Simulation summary

[HSE06-D3(BJ)//r²SCAN+rVV10 with a ωB97M-V cluster correction] Ge(001)-(2×1):H surface, apart from the reacting sites, reaction SnH2* → Sn* + H2(g) (elimination from an adsorbed fragment; the group's H leaves with one of its own H atoms) bridging neighbouring atoms of two dimers in one row (Ge and Ge), cell cross-section 2.56 nm² parallel to the surface (remark: not checked against measurements): net reaction energy to the desorbed, separated products = 0.15 eV, reaction energy to the adsorbed products, before desorption = 0.41 eV
[RPBE//rev-vdW-DF2] cleavage of SiHCl3* into SiHCl2* + Cl* on a TaSi2(10-12) slab terminated by Si and pre-covered by 7.9 CH3 per nm², 1.53 nm² of surface per periodic cell (remark: not checked against measurements; the surface itself rearranges; the layer rearranges into a higher form than its reference, and a lower one may exist; an adsorbed state may be short-lived; the layer has a lower arrangement that the search missed): energy of reaction with all species adsorbed separately = 1.27 eV
[optB88-vdW//rev-vdW-DF2] reaction Al(N(CH3)2)2I* → Al(N(CH3)2)I* + N(CH3)2* on Al/Cu-terminated η2-CuAl(001) (axes b < c < a) (remark: this method puts whole depositions too far uphill): energy of reaction with all species adsorbed separately = 0.34 eV
[optB88-vdW//rev-vdW-DF2] reaction Ti(N(CH3)2)2Cl2* → Ti(N(CH3)2)Cl2* + N(CH3)2* on Si/Ti-terminated C54-TiSi2(131) (axes a < b < c) (remark: this method puts whole depositions too far uphill): energy of reaction with all species adsorbed separately = -0.86 eV
[RPBE//rev-vdW-DF2] SiH4(ads) → SiH3(ads) + H(ads) on Me-amd-precovered (2.5 nm⁻²) Rh(111), 1.57 nm² cell, Me-amd: N,N'-dimethylacetamidinate (remark: not checked against measurements; it may split as it lands; a bond is so stretched that an adsorbate may be little more than its pieces): energy of reaction with all species adsorbed separately = -1.80 eV
[rev-vdW-DF2] MoSi2(110) surface step SiCl2I(a) → SiClI(a) + Cl(a) (tetragonal phase, Mo/Si-terminated) (remark: not checked against measurements): energy of reaction with all species adsorbed separately = -0.22 eV
[optB88-vdW//rev-vdW-DF2] CH2CCHC* dissociation to CHCCHC* + H* at the (100) surface of iridium (remark: not checked against measurements): energy of reaction with all species adsorbed separately = -0.53 eV
[optB88-vdW//rev-vdW-DF2] the reaction Si2H6* → 2 SiH3* on Si/Ti-terminated Ti5Si3(0001) (remark: not checked against measurements; the program warned about an electronic state): energy of reaction with all species adsorbed separately = -1.69 eV
[rev-vdW-DF2] reaction Co(iPr-amd)2* → Co(iPr-amd)* + iPr-amd* on Co/Si-terminated CoSi2(110), iPr-amd: N,N'-diisopropylacetamidinate (remark: this method puts whole depositions too far uphill): energy of reaction with all species adsorbed separately = -3.17 eV
[HSE06-D3(BJ)//r²SCAN+rVV10] hydroxylated (0001) surface of wurtzite-type ZnO, bearing 5.6 bridging OH groups per square nanometre, reaction OH* + EtOH → OEt* + H2O (surface group's replacement), cell cross-section 1.08 nm² parallel to the surface (remark: not checked against measurements; the polar slab has an unscreened field; the product isn't quite the equation's): energy change on going from the separated reactants to the separated products = -0.16 eV, energy of the adsorbed products relative to the separated reactants, before desorption = -1.27 eV, desorption energy of the gaseous product = 1.11 eV
[HSE06-D3(BJ)//r²SCAN+rVV10] hydroxylated rutile SnO2(110), with 4.7 terminal OH and 4.7 bridging OH per nm², reaction O-H* + SnEt4 → O-SnEt3* + C2H6 (first ligand exchange), 1.29 nm² cell (remark: not checked against measurements; other bonds change too; sensitive to the slab's thickness): energy change on going from the separated reactants to the separated products = -1.29 eV, energy of the adsorbed products relative to the separated reactants, before desorption = -1.54 eV, desorption energy of the gaseous product = 0.25 eV
[r²SCAN+rVV10] (100) face of β-ZrF4, ligand transfer F* + TiCl4 → Cl* + TiFCl3, which hands Cl to a top Zr atom (originally bonded to 6 F; already with 2 Cl in place of as many F), simulation cell with a 1.54 nm² cross-section parallel to the surface (remark: not checked against measurements; other bonds change too): energy change of reaction, separated reactants to products after desorption = 0.21 eV, ΔE from separated reactants to adsorbed products, prior to desorption = -0.93 eV, product desorption energy = 1.14 eV
[rev-vdW-DF2] reaction Co(tmeda)(CH3)Cl* → Co(tmeda)Cl* + CH3* on Co(0001), tmeda: tetramethylethylenediamine (remark: this method puts whole depositions too far uphill; a pose with a barely broken bond is lower): energy of reaction with all species adsorbed separately = -0.68 eV
[r²SCAN+rVV10//rev-vdW-DF2] the reaction cyclo[C(CH3)(SiI)CHCHCHCH]* → (MeCp)* + SiI* on Sc/Si-terminated ScSi(010) (axes c < a < b) (remark: not checked against measurements): energy of reaction with all species adsorbed separately = -3.31 eV
[rev-vdW-DF2] elementary step AlH(CH3)2* → AlH(CH3)* + CH3* over Al/Cu-terminated CuAl2(101) (θ phase) (remark: this method puts whole depositions too far uphill): energy of reaction with all species adsorbed separately = -0.05 eV
[optB88-vdW//rev-vdW-DF2] the reaction SiH3CH3* → SiH2CH3* + H* on Si-terminated Mo3Si(110) precovered with 3.0 CO per nm², 1.35 nm² cell (remark: not checked against measurements): energy of reaction with all species adsorbed separately = 0.03 eV
[optB88-vdW//rev-vdW-DF2] HCOOH* → HCO* + OH* on the Mo(110) surface with 2.3 (Cp) nm⁻² preadsorbed, 1.75 nm² of surface per periodic cell (remark: not checked against measurements): energy of reaction with all species adsorbed separately = -1.29 eV
[RPBE//rev-vdW-DF2] Al(C2H5)3 + RuCl2(CO)3 → Al(C2H5)3Cl + RuCl(CO)3 reaction with all species adsorbed on Al/Ru-terminated RuAl(110) (remark: this method puts whole depositions too far uphill; a bond is so stretched that an adsorbate may be little more than its pieces): energy of reaction with all species adsorbed separately = 0.08 eV
[RPBE//rev-vdW-DF2] reaction Al(CH3CH(CH2)CH3)2(Cp)* → Al(CH3CH(CH2)CH3)2* + (Cp)* on Al-terminated D023-ZrAl3(110) (remark: this method puts whole depositions too far uphill): energy of reaction with all species adsorbed separately = -0.92 eV
[RPBE//r²SCAN+rVV10] (2×1) Si0.5Ge0.5(100) with one hydrogen atom chemisorbed on each atom of the surface dimers, etch step (*Si)SiH3 + *Ge-H → *Si-*Ge + SiH4(g) (SiH4 leaving, with a neighbour's H; once the site has reacted with 2 H2), 1.22 nm² cell, at the silicon atom that initially has bonds of 1.48, 1.49 and 1.49 Å to hydrogen and 2.35 Å to silicon and loses the 2.35 Å bond (remark: r2SCAN+rVV10 missed its lab check on desorption; may include the relief of strain in an etched pit; one random arrangement of the alloy): rxn energy (to sep. products) = 1.00 eV
[PBE0-D3(BJ) on r²SCAN+rVV10 geometries] glassy InGaZnO4, reaction Ga-O + HCl → Ga-Cl + H-O of one molecule with one Ga-O bond, at one 1.87 Å bond chosen for a low-energy saddle point, where the Ga under attack has 5 O neighbours and the leaving O has 2 Ga and 1 Zn, its other bonds lying at 115° and 123° to this one (remark: the same calculation in r2SCAN+rVV10 missed its lab check on reaction energies; a learned potential made the glass; other bonds change too; the search is unsure in glasses with a metal; the molecule falls apart with no barrier; the attacked bond doesn't fully break; includes a lasting rearrangement of the glass): E(product) − E(empty glass) − E(free molecule) = -0.54 eV
[RPBE//rev-vdW-DF2] elementary step SiH3OC(CH3)(CHC(CH3)(O))(ads) → SiH2OC(CH3)(CHC(CH3)(O))(ads) + H(ads) on NiSi(010) with Ni/Si termination, indexed with axes b < a < c (remark: not checked against measurements; a lower, chelated state may have been missed): energy of reaction with all species adsorbed separately = -0.69 eV
[HSE06-D3(BJ)//r²SCAN+rVV10] clean GaP(110), etch step CF4(g) → CF3 (near the surface, with no covalent bond to it) + F (on 1 Ga) (CF4 breaking its C-F bond), simulation cell with a 1.25 nm² cross-section parallel to the surface (remark: not checked against measurements; its electronic state is in doubt): reaction energy relative to the separated reactants = 1.89 eV
[r²SCAN+rVV10//rev-vdW-DF2] reaction Pt(CH3)3(Cp)* + H* → Pt(CH3)2(Cp)* + CH4* on Pt(111) (remark: this method puts whole depositions too far uphill; an adsorbate's ring lies on the surface, and has nearly left its metal): energy of reaction with all species adsorbed separately = -2.23 eV
[r²SCAN+rVV10] clean IrO2(110), etch step *OH + *OH → *O + H2O(g) (H2O forming from OH and a neighbouring OH; once the site has reacted with 2 HBr), simulation cell with a 1.20 nm² cross-section parallel to the surface (remark: not checked against measurements; its electronic state is in doubt; other bonds change too; the initial surface may have a lower form): ΔE to separated products, best site found = 2.67 eV
[rev-vdW-DF2] Al(CH3)3(a) → Al(CH3)2(a) + CH3(a) on Al-terminated Al3Ta(110) with 8.6 adsorbed CH3O per nm², 1.4 nm² of surface per periodic cell (remark: this method puts whole depositions too far uphill; an adsorbed state may be short-lived; the surface itself rearranges; the layer rearranges into a higher form than its reference, and a lower one may exist; the layer has a lower arrangement that the search missed): energy of reaction with all species adsorbed separately = 0.11 eV
[PBE0-D3(BJ) on r²SCAN+rVV10 geometries] amorphous GeSe, reaction Ge-Se + CH3OH → Ge-OCH3 + H-Se of one molecule with one Ge-Se bond, lowest found in a search over such bonds (remark: the same calculation in r2SCAN+rVV10 missed its lab check on reaction energies; a learned potential made the glass): E(product) − E(empty glass) − E(free molecule) = 0.43 eV
[rev-vdW-DF2//r²SCAN+rVV10] adsorbate-free β-Si3N4(0001), etch step F2(g) → 2 F (each on 1 Si) (F2 breaking its F-F bond), computational cell spanning 1.50 nm² in the surface plane (remark: not checked against measurements; the surface is metastable, as it has a lower form): product energy relative to the separated reactants = -8.38 eV
[RPBE//rev-vdW-DF2] the reaction Mo(C6H6)2* → Mo(C6H6)* + C6H6* on Mo/N-terminated β-Mo2N(001) (remark: this method puts whole depositions too far uphill; an adsorbed state has a lower form, perhaps behind a barrier): energy of reaction with all species adsorbed separately = -2.18 eV
[r²SCAN on r²SCAN+rVV10 geometries] non-crystalline SiCN hydrogenated to 21 at.% H (cell formula Si46N32C26H28), reaction Si-H + HCl → Si-Cl + H2 of one molecule with one Si-H bond, evaluated at one typical 1.5 Å bond, with the attacked Si centre forming one Si–H bond (1.50 Å) and three Si–C bonds (1.82, 1.84, 1.88 Å), and the displaced H linked to 1 Si (remark: the same calculation in r2SCAN+rVV10 missed its lab check on reaction energies; the glass is a bond-switching model; this glass's gap and easiest reactions may be those of defects): reaction energy (relative to the gas-phase molecule and pristine glass, by-product in the gas phase, negative if exothermic) = -0.50 eV
[r²SCAN on r²SCAN+rVV10 geometries] hydrogen-free silicon oxycarbide glass with 9 atomic percent carbon (simulated as Si42C10O64), reaction Si-O + CH3OH → Si-OCH3 + H-O of one molecule with one Si-O bond, attack on the Si of an SiO4 unit at one 1.67 Å bond chosen for a low saddle point, leaving O shared by 2 Si with a bridging angle of 158° (remark: the same calculation in r2SCAN+rVV10 missed its lab check on reaction energies; the glass is a bond-switching model): E(product) − E(empty glass) − E(free molecule) = -1.03 eV
[rev-vdW-DF2//r²SCAN+rVV10] InN (0001) face covered with adsorbed hydrogen, reaction Al(CH3)3(g) + H* → Al(CH3)2* + CH4(g) (exchange with a surface group; the molecule's C atom bonds to the surface group's H atom, and the rest of the molecule stays on the surface) at a surface In atom, 0.75 ML H coverage, 1.30 nm² surface cell (remark: not checked against measurements; a carrier lies partly on the slab's underside; a structure isn't fully relaxed; its electronic state is in doubt; other bonds change too; the product isn't quite the equation's): energy change on going from the separated reactants to the separated products = -1.51 eV, desorption energy of the gaseous product = 0.17 eV